formula	symmetry	case	functional	remark	substitution energy [eV]
PtSSe	P3m1	aluminum replacing platinum (next to 6 Se), 1 out of 8	vdW-DF-cx	doubtful: it includes the strain energy of another functional's geometry	-0.93
Sc2BiSbSe4Te2	P1	S substituting for Te (next to 2 Bi and 1 Sb), 1 in 6	MACE-MPA-0+D3(BJ) (machine-learned potential)	-	-0.35
La2BiO2	I4/mmm	Sb substituting for Bi, 1 in 5	PBE+D3(BJ)	doubtful: it includes the strain energy of another functional's geometry	-0.07
TaSSe	-	phosphorus replacing sulfur in a sheet, 1 out of 12	PET-OMAD-S (machine-learned potential)	-	1.47
Ti2HfCN2	P-3m1	molybdenum replacing titanium, 1 out of 8	PET-OMat-S (machine-learned potential)	-	2.18
In2GaSeS3	P3m1	cadmium replacing indium (6-fold site), 1 out of 8	PET-OMat-S (machine-learned potential)	doubtful: it includes the strain energy of another functional's geometry	-0.69
fluorite-type CoSi2	Fm-3m	Ni substituting for Co, 1 in 8	DFT (PBEsol)	doubtful: it includes the strain energy of another functional's geometry	0.05
Na2CaOF2	P4/mmm	lithium replacing sodium, 1 out of 8	DFT (PBE)	-	-0.36
tetragonal WSi2	I4/mmm	Re substituting for W, 1 in 9	MACE-MPA-0 (machine-learned potential)	-	0.15
Na4HgP2	R-3m	tin replacing phosphorus, 1 out of 8	LAK	doubtful: it includes the strain energy of another functional's geometry	1.92
CaMgF4	I41md	Cu substituting for Ca, 1 in 4	DFT (PBE)	-	7.27
ordered Mg0.5Zn0.5O	P4/mmm	lanthanum replacing magnesium, 1 out of 8	PET-OMat-S (machine-learned potential)	-	1.06
zinc-blende InSb	F-43m	Pb substituting for In, 1 in 16	WC	doubtful: it includes the strain energy of another functional's geometry	0.92
delta-MoN	P6_3mc	carbon replacing nitrogen (site 2 of 2), 1 out of 16	DFT (PBE)	-	0.78
ordered Sn0.5Ge0.5O2	Cmmm	antimony replacing germanium, 1 out of 4	DFT (LDA)	doubtful: it includes the strain energy of another functional's geometry	1.61
CoCuSi2	Pmc2_1	nickel replacing cobalt, 1 out of 8	DFT (PBEsol)	-	0.27